Calculated properties

| crystal | symmetry | case | method | remark | work function [eV] |
|---|---|---|---|---|---|
| intermetallic CaCuBi | P-62m, #189 | (10-10) surface, 18.6 Å slab | DFT (r2SCAN) | - | 2.47 |
| intermetallic CrCo5 | Cm, #8 | (010) surface, 6.2 Å slab | optB88-vdW | doubtful: the cells may be in different spin or electronic states, so their differences needn't come from the stated change | 4.31 |
| nickel zinc nitride (Ni6Zn2N) | Fm-3m, #225 | (111) surface, 4.2 Å slab | DFT-PBEsol | - | 5.31 |
| intermetallic NiAuSn2 | Pmmn, #59 | (100) surface, 7.7 Å slab | DFT (r2SCAN) | - | 4.46 |